Calculated properties

When the N$_{2}$H$_{4}$* → 2 NH$_{2}$* step on Ru(0001) bearing an adlayer of 9.8 NH/nm² (1.02 nm² surface supercell) is calculated with harmonic transition-state theory on RPBE//rev-vdW-DF2 (remark: the layer rearranges into a higher form than its reference, and a lower one may exist; the barrier may be too high, as the path starts above the reactants' lowest state; the reactant is unbound in this method, so this means little), the log10 k$_{fwd}$ (s⁻¹) at 200 °C is 5.3, the log10 k$_{fwd}$ (s⁻¹) at 300 °C is 6.5 and the log10 k$_{fwd}$ (s⁻¹) at 400 °C is 7.4.
We ran harmonic transition-state theory on optB88-vdW//rev-vdW-DF2 on the reaction Mo(N(CH3)2)4* → Mo(N(CH3)2)3* + N(CH3)2* on Mo(111) (remark: the same calculation in rev-vdW-DF2 missed its lab check on barriers) and found that its log10 k$_{fwd}$ (s⁻¹) at 200 °C is 12.5, its log10 k$_{fwd}$ (s⁻¹) at 300 °C is 12.6, its log10 k$_{fwd}$ (s⁻¹) at 400 °C is 12.6, its log10 of the backward rate constant in site⁻¹ s⁻¹ at 300 °C and unit coverages is -15.0 and its log10 of the reactive uptake coefficient per gas-surface collision at T = 300 °C is 0.0.